N at the O position in ZnSc₂O₄ in Fd3̄m was studied in r2SCAN with HSE06 band edges, where its (+/0) thermodynamic transition level above the valence band edge equals 1.49 eV, its (+/0) thermodynamic transition level below the conduction band edge equals 3.39 eV, its (0/-) thermodynamic transition level above the valence band edge equals 2.06 eV and its (0/-) thermodynamic transition level below the conduction band edge equals 2.82 eV.

Within HSE06, Ni at the Zr position in BaZrO₃ in I4/mcm (remark: further charges may be stable) is found to have a (2+/0) thermodynamic transition level above the valence band edge of 0.97 eV, a (2+/0) thermodynamic transition level below the conduction band edge of 3.73 eV, a (0/2-) thermodynamic transition level above the valence band edge of 1.01 eV and a (0/2-) thermodynamic transition level below the conduction band edge of 3.69 eV.

Interstitial F diffusion in GaN (-1 charge state) was studied in HSE06 (remark: this method missed its lab check), where its migration barrier along [0 0 1] equals 2.05 eV.

marcasite FeS₂ in Pnnm was studied in r2SCAN, where its calculated lowest direct bandgap equals 1.59 eV.

Within r2SCAN, a self-trapped hole (STH) in Th₂S₅ in Pbcn (remark: no self-trapped carrier was found) is found to have an E_trap of 0.00 eV.

Within r2SCAN, a (1 0 1) slab of Mg₇Zr in I4/mmm (top layer half a layer of Mg, then Mg, Mg, Mg and Zr) is found to have a Mg surface-atom displacement along the outward normal, referenced to the slab center of -0.22 angstrom.

A (0 1 0) slab of NaAuO₂ in Cmcm (top layer Na, then 2 O) was studied in r2SCAN, where its E_surf equals 0.53 J/m².

Within r2SCAN+rVV10 with HSE06 band edges, a vacant Te site in Mg₅Te₄Se in P3m1 (on the 1b lattice site, (x, y, z) = (1/3, 2/3, 0.82)) (remark: further charges may be stable) is found to have a 0–0 transition energy for hole capture starting from charge state 0 of 1.54 eV and a reorganization energy for hole capture by the q = 0 defect of 1.01 eV.